Compound	Symmetry	Case	Functional	E_form [eV]
Sc6BSe5	C2/m	neutral Se vacancy (site 1 of 3), 36-atom cell, from the pure elements	r²SCAN	4.39